Computed values

V_O–H complex near the a-ZrO$_{2}$/a-Al$_{2}$O$_{3}$ interface, in the amorphous Al$_{2}$O$_{3}$, 1.9 Å away from interface 1
functional: TASK
remark: one site in one model; a metastable level in HSE06; the passivant doesn't stay bonded at the defect; includes a wider rearrangement of the stack; the same calculation in HSE06 missed its lab check
E(+3/+2) − E$_{V}$, with E$_{V}$ of amorphous ZrO$_{2}$: 4.05 eV